DFT (PBEsol) gives a single layer of SnS-type GeS (at +1% biaxial strain, in a form that is relaxed from a start with the two planes slid opposite ways, and the metals close together between the chalcogens, on the polar form's lattice) (remark: not checked against measurements) a total energy with respect to the polar structure of 73.83 meV per 4-atom cell.

DFT (r2SCAN) predicts that a Janus monolayer of SnS-type Si$_2$STe with the SiS half above and the SiTe half below (diagonal polar distortion, relaxed lattice parameters) (remark: not checked against measurements; the gap closes away from the polar form, so it's sensitive to the k-mesh) has a total energy with respect to the polar structure of 137.30 meV per 4-atom cell.

DFT (LDA) predicts that the SnS-type monolayer PbGeSe$_2$ with Ge and Se in the upper half and Pb and Se in the lower half (without the polar distortion, lattice held at that of the polar form) (remark: not checked against measurements) has a total energy with respect to the polar structure of 82.32 meV per 4-atom cell.

r2SCAN+rVV10 predicts that an SnS-type monolayer of SnSiSSe (Si and Se above, Sn and S below) (in a form that is relaxed from a start with the two planes slid opposite ways, and the metals close together between the chalcogens, on the polar form's lattice) (remark: not checked against measurements; the gap closes away from the polar form, so it's sensitive to the k-mesh) has a total energy with respect to the polar structure of -285.60 meV per 4-atom cell.